Calculated properties

Q: What does DFT-PBE give for the point defect V_B[0] in w-boron nitride in #186 (36-atom simulation cell, +1.5% equibiaxial strain parallel to (0001)) (remark: doubtful: the moment doesn't fit the electron count, so bands are partly filled on this k-mesh)?
A: The computed max. energy gap near EF is 4.869 eV and the computed HOMO-LUMO energy gap ΔEHL is 0.000 eV.
Measurements on undoped BN (hexagonal (h-BN), P63/mmc) find a band gap of 5.8 eV (reflection).

Q: What does DFT-PBEsol give for the (010) facet of AgInBi in #44 (film thickness 10.6 Å)?
A: The mean nearest-neighbour (NN) spacing is 2.999 Å, the slab thickness between the outermost nuclei is 9.323 Å and the minimum interatomic distance is 2.837 Å.